{"compound": "NbRh₃(110)/Ge₂Sb₂Te₅(0001) interface", "method": "r2SCAN+rVV10", "shortest interfacial contact distance [Å]": 2.60, "interfacial dipole [eV]": -0.74}
{"compound": "TiB₂(0001)/monoclinic MoTe₂(001) interface", "method": "r2SCAN+rVV10", "work of separation [J/m2]": 2.27, "shortest interfacial contact distance [Å]": 2.66, "ΔΦ (TiB₂ relative to MoTe₂) [eV]": 0.08}
{"compound": "I4/mcm CuAl2(101) on C2/m Ga2O3(100)", "method": "r2SCAN+rVV10", "shortest interfacial contact distance [Å]": 1.88, "interfacial dipole [eV]": 0.77}
{"compound": "Ca₂PI(10-14)/LaOBr(001) interface", "method": "r2SCAN+rVV10", "work of separation [J/m2]": 0.21, "shortest interfacial contact distance [Å]": 3.50, "interfacial dipole [eV]": 0.19}
{"compound": "MgO(100)/SrTiO₃(100) heterointerface", "method": "r2SCAN+rVV10 with HSE06 band edges", "remark": "this method missed its lab check", "VBO (MgO relative to SrTiO₃) [eV]": -0.34, "experimental value": "the interface of MgO with SrTiO3: valence band offset 0 eV (in size)"}
{"compound": "Si₃Ge(110) [diamond structure (100)]/Ge(100) heterointerface, lattice match 2", "method": "r2SCAN+rVV10", "remark": "not checked against measurements", "VBO (Si₃Ge relative to Ge) [eV]": -0.56, "CBO (Si₃Ge relative to Ge) [eV]": -0.47}
{"compound": "Cu₂O(111)/CuAu(101) interface", "method": "r2SCAN+rVV10 with HSE06 band edges", "Schottky barrier to the conduction band [eV]": 1.11}
{"compound": "Hg₀.₃₇₅Zn₀.₀₆₂₅Cd₀.₅₆₂₅Se–GaSb heterointerface on a (110) GaSb substrate", "method": "HSE06+SOC", "VBO (Hg₀.₃₇₅Zn₀.₀₆₂₅Cd₀.₅₆₂₅Se relative to GaSb) [eV]": -1.187, "calculated energy gap of Hg₀.₃₇₅Zn₀.₀₆₂₅Cd₀.₅₆₂₅Se [eV]": 0.742, "calculated energy gap of GaSb [eV]": 0.593}
{"compound": "amorphous Y0.5Zr0.5O1.27N0.32 on 4H-SiC", "method": "r2SCAN with hybrid band edges", "remark": "a learned potential made the glass; this method failed a lab check: barrier for electrons", "electron tunneling barrier [eV]": -0.054}
{"compound": "NbB₂(10-11)/Bi₂Te₃(0001) interface", "method": "r2SCAN+rVV10", "remark": "this method failed a lab check: work of separation", "work of separation [J/m2]": 0.65}
{"compound": "6H-SiC(000-1) covered by ScPd", "method": "r2SCAN with HSE06 band edges", "remark": "this method failed its lab check", "Schottky barrier to the conduction band [eV]": 1.64, "Schottky barrier to the valence band [eV]": 1.27}
{"compound": "KTaO₃(110)/Ga(010) interface", "method": "r2SCAN+rVV10", "metal–substrate distance [Å]": 1.43}
{"compound": "Pnnm FeAs2(101) on P4/nmm AgLaOS(001)", "method": "r2SCAN+rVV10 with HSE06 band edges", "VBO (FeAs₂ relative to AgLaOS) [eV]": -0.15, "CBO (FeAs₂ relative to AgLaOS) [eV]": -1.22}
{"compound": "BaSe(100)/GaAs(110) interface", "method": "r2SCAN+rVV10", "work of separation [J/m2]": 0.34, "shortest interfacial contact distance [Å]": 2.51, "interfacial dipole [eV]": -1.08}
{"compound": "SrN₂O₆(100)/Ag₂O₃(010) interface", "method": "r2SCAN+rVV10", "work of separation [J/m2]": 0.73, "shortest interfacial contact distance [Å]": 2.07, "interfacial dipole [eV]": 1.50}
{"compound": "ZrSiSe(001) contact on ScAlN₂(010) [wurtzite (10-10)]", "method": "r2SCAN+rVV10 with HSE06 band edges", "remark": "this method failed a lab check: a barrier's change between two metals on one substrate", "Schottky barrier to the conduction band [eV]": 3.37, "Schottky barrier to the valence band [eV]": 0.84}